We ran PBEsol ΔSCF on r2SCAN geometries on Al on Zr's site next to Hf on Zr's site in monoclinic ZrO2 [P21/c] (charge -1, atom: O with 1 Al at 1.86 Å, 1 Zr at 2.03 Å and 1 Hf at 2.14 Å, 1.9 Å from the defect) (remark: such values missed their lab check) and found that its O 1s BE shift referenced to the same crystallographic site in the pristine host is -0.21 eV and its O 1s XPS chemical shift vs. the mean of all oxygen sites in the defect-free crystal is -0.44 eV.

We ran HSE06 ΔSCF on r2SCAN geometries on an O atom (of a hydroxyl; neighbours Ga at 2.03 Å (which has 5 O), Ga at 2.04 Å (5 O), Zn at 2.11 Å (4 O); H at 0.975 Å; 0.97 Å from the defect) at an O vacancy holding two H (charge +2; as one H on metal and a hydroxyl; the missing O was bonded to 2 Ga and 1 Zn; nearest metals Zn at 1.7 Å, Ga at 1.8 Å, Ga at 3.1 Å, Ga at 3.3 Å and Ga at 3.3 Å) in amorphous Ga-Zn-O with Ga:Zn = 2:1 (remark: a learned potential made the glass; includes a lasting rearrangement of the glass; without the cell's charged background, about 0.2 eV higher per unit of positive charge) and found that its O 1s binding energy relative to the average for oxygen in the defect-free film is 2.22 eV.

When an O atom (bonded to 1 Al at 1.84 Å and 2 Hf at 2.07 to 2.19 Å; bonded to the added Al; 2.2 Å into the monoclinic HfO2(010) from the electrode's outer plane) at Al on Ti's site (0.4 Å outside the electrode's outer plane) in a stack of monoclinic HfO2(010) between TiN(001) electrodes is calculated with PBEsol ΔSCF on r2SCAN geometries (remark: atoms' shifts narrowly missed their lab check; one small model of the interface; the stack has a lower, rebuilt form; the shift's zero is unsure by a few tenths of an eV), the O 1s XPS chemical shift relative to the average binding energy 3–5.5 Å from the metal electrode in defect-free monoclinic HfO₂(010) is -0.60 eV, the initial-state contribution to the O 1s core-level shift relative to the average line 3 to 5.5 Å from the metal in defect-free monoclinic HfO₂(010) is -0.69 eV and the final-state contribution to the O 1s core-level shift relative to the average line 3 to 5.5 Å from the metal in defect-free monoclinic HfO₂(010) is 0.09 eV.

We ran HSE06 ΔSCF on r2SCAN+rVV10 geometries on an O atom (in C6H18N3O3Ti; bonded to O and C, and to Ti of the surface) of the adsorbed product of the step O-Ti(NMe2)3* + O3 → O-Ti(NMe2)2(NMeCH2-OOOH)* (earlier: Ti(NMe2)4 binds at O-H and loses NMe2 as HNMe2) on hydroxylated anatase TiO2(001), with 4.7 terminal OH per nm² (coverage 0.78 per nm²) (remark: not checked against measurements; the real surface's full reconstruction is left out; the product may have lower forms; less sure, as electrons probably drifted into a level that the hole pulls down) and found that its O 1s binding energy shift relative to O bonded to O in gas-phase O₃ is -2.89 eV.

We ran HSE06 ΔSCF on r2SCAN+rVV10 geometries on an O atom (in CHO2; bonded to C, and to Ga of the surface; one of 2 alike) of the adsorbed product of the step OH* + HCOOH → O2CH* + H2O on hydroxylated β-Ga2O3(010), with 5.8 terminal OH and 5.8 bridging OH per nm² (coverage 0.73 per nm²) (remark: not checked against measurements; the product may have lower forms) and found that its EB(O 1s) − EB(O 1s, O bonded to C in HCOOH gas) is -1.57 eV.

When an O atom (neighbours Zn at 1.98 Å (which has 4 O), Ga at 2.01 Å (5 O), In at 2.14 Å (5 O), In at 2.37 Å (4 O); 2.31 Å from the defect) at an O vacancy with one H 4.0 Å away (charge -1; as H on metal; the missing O was bonded to 2 In and 2 Zn; the metals nearest to the vacant site are In at 1.3 Å, In at 1.7 Å, In at 2.8 Å, Zn at 3.8 Å and Ga at 3.8 Å) in amorphous 3:1:2 indium-gallium-zinc oxide is calculated with r2SCAN ΔSCF (remark: not checked against measurements; a learned potential made the glass; metals trap two of the electrons, and in HSE06 such forms are almost never as stable as charge +1; without the cell's charged background, about 0.2 eV higher per unit of positive charge), the O 1s binding energy relative to the average for oxygen in the defect-free film is -0.86 eV.

We ran r2SCAN ΔSCF on the V(O)–P(Si) pair in tetragonal HfO₄Si [I4₁/amd] (charge -1, atom: O with 1 P at 1.65 Å and 2 Hf at 2.12 to 2.30 Å, 1.6 Å from the defect) (remark: such values missed their lab check) and found that its O 1s core-level shift relative to the perfect crystal is -0.46 eV, its O 1s BE shift due to initial-state effects, relative to the perfect lattice is -0.04 eV and its final-state relaxation contribution to the O 1s BE shift from the perfect-lattice value is -0.42 eV.

We ran r2SCAN ΔSCF on HSE06 geometries on an O atom (bonded to 2 Ga at 1.88 to 2.06 Å, 1 In at 2.22 Å and 1 Zn at 2.29 Å; 4.7 Å from the defect's centre; 1.6 Å into the amorphous InGaZnO4 from the interface) at a Ga vacancy with added 2 H (charge -1; 4.0 Å into the amorphous InGaZnO4 from the interface) in a stack of bilayer of a-HfO₂ on top of a-InGaZnO₄ (remark: atoms' shifts narrowly missed their lab check; one small model of the interface; includes a wider rearrangement of the stack; the passivant doesn't stay bonded at the defect) and found that its O 1s BE shift vs. the same atom without the defect is 0.58 eV.

When the Y(Zr)–Al(Hf) pair in ordered Hf₀.₅Zr₀.₅O₂ [Pc] (polar orthorhombic phase, Hf and Zr in alternate (001) planes, charge -2, atom: O with 1 Al at 1.86 Å, 1 Hf at 2.07 Å and 1 Y at 2.32 Å, 1.9 Å from the defect) is calculated with PBEsol ΔSCF on r2SCAN geometries (remark: such values missed their lab check), the O 1s BE shift referenced to the same crystallographic site in the pristine host is -0.66 eV and the O 1s XPS chemical shift vs. the mean of all oxygen sites in the defect-free crystal is -0.89 eV.

We ran HSE06 ΔSCF on an O atom (bonded to 1 Ga at 1.83 Å, 1 Al at 1.84 Å and 1 Cu at 1.91 Å; bonded to the added Cu; 0.7 Å into the amorphous InGaZnO4 from the interface) at Cu on Ga's site with added H (charge 0; spin moment 1 μB; 1.5 Å into the amorphous InGaZnO4 from the interface) in a stack of bilayer of a-Al₂O₃ on top of a-InGaZnO₄ (remark: atoms' shifts narrowly missed their lab check; one small model of the interface; the mean of any spin-split line; includes a wider rearrangement of the stack) and found that its O 1s BE shift vs. the same atom without the defect is 0.53 eV.

We ran r2SCAN ΔSCF on an O atom (neighbours Zn at 1.90 Å (which has 5 O), Zn at 2.00 Å (4 O), In at 2.13 Å (5 O); 2.42 Å from the defect) at an O vacancy with one H 2.4 Å away (charge -1; as H on metal; the missing O was bonded to 2 Ga and 1 Zn; the metals nearest to the vacant site are Zn at 1.4 Å, Ga at 1.4 Å, Ga at 2.0 Å, Zn at 3.4 Å and Zn at 3.7 Å) in amorphous InGaZnO4 (cooled at 3 K/ps) (remark: not checked against measurements; a learned potential made the glass; it may ionize in a larger cell; metals trap two of the electrons, and in HSE06 such forms are almost never as stable as charge +1; without the cell's charged background, about 0.2 eV higher per unit of positive charge) and found that its O 1s binding energy relative to the average for oxygen in the defect-free film is -1.16 eV.

We ran r2SCAN ΔSCF on HSE06 geometries on an O atom (bonded to 2 Si at 1.67 to 1.71 Å with an angle of 121°; 2.6 Å from the defect's centre; 0.9 Å into the amorphous SiO2 from the Si/SiO2 interface at the channel's upper face) at an O vacancy (charge 0; 2.2 Å into the amorphous SiO2 from the SiO2/HfO2 interface nearest the channel's upper face) in a stack of HfO₂/SiO₂/Si(110) (remark: atoms' shifts narrowly missed their lab check; one small model of the interface) and found that its O 1s BE shift vs. the same atom without the defect is -0.63 eV.

When a hydroxyl's O at an O vacancy holding two H (charge +2) in In₂O₃ with an amorphous structure is calculated with HSE06 ΔSCF on r2SCAN geometries (remark: a learned potential made the glass; without the cell's charged background, about 0.2 eV higher per unit of positive charge), the mean O 1s core-level binding-energy shift over 7 sites (relative to the O mean in the defect-free film) is 1.99 eV, the O 1s core-level binding energy shift relative to the O average in the defect-free film (minimum over 7 sites) is 1.48 eV and the O 1s BE shift vs. the defect-free film's O mean (highest of 7 sites) is 2.68 eV.

We ran HSE06 ΔSCF on r2SCAN geometries on Sc on Hf's site next to a vacancy of O in monoclinic HfO2 [P21/c] (charge -1, on the O site with 4 Hf at 2.14 to 2.25 Å, atom: O with 2 Hf at 2.02 to 2.10 Å and 1 Sc at 2.06 Å, 2.1 Å from the defect) (remark: such values missed their lab check) and found that its O 1s BE shift referenced to the same crystallographic site in the pristine host is -0.59 eV and its O 1s XPS chemical shift vs. the mean of all oxygen sites in the defect-free crystal is -0.85 eV.

We ran LAK ΔSCF on r2SCAN geometries on an O atom (of a hydroxyl; neighbours Ga at 1.88 Å (which has 5 O), Ga at 2.09 Å (5 O); H at 0.990 Å; 0.99 Å from the defect) at interstitial H (charge -1; as a hydroxyl; nearest metals Zn at 2.3 Å, Ga at 2.3 Å, Ga at 2.4 Å, Ga at 2.7 Å and Ga at 3.0 Å) in amorphous Ga-Zn-O with Ga:Zn = 5:1 (remark: a learned potential made the glass; metals trap two of the electrons; includes a lasting rearrangement of the glass; without the cell's charged background, about 0.2 eV higher per unit of positive charge) and found that its O 1s binding energy relative to the average for oxygen in the defect-free film is 1.12 eV.

We ran r2SCAN ΔSCF on an O atom (neighbours Zn at 1.80 Å (which has 3 O), Ga at 1.89 Å (4 O), Zn at 1.99 Å (5 O), Zn at 2.16 Å (4 O); 3.59 Å from the defect) at an O vacancy (charge +2; the missing O was bonded to 1 Ga and 3 Zn; nearest metals Zn at 2.5 Å, Zn at 2.7 Å, Zn at 2.8 Å, Zn at 2.9 Å and Ga at 3.0 Å) in amorphous Ga-Zn-O with Ga:Zn = 1:2 (remark: not checked against measurements; a learned potential made the glass; includes a lasting rearrangement of the glass; without the cell's charged background, about 0.2 eV higher per unit of positive charge) and found that its O 1s binding energy relative to the average for oxygen in the defect-free film is 0.01 eV.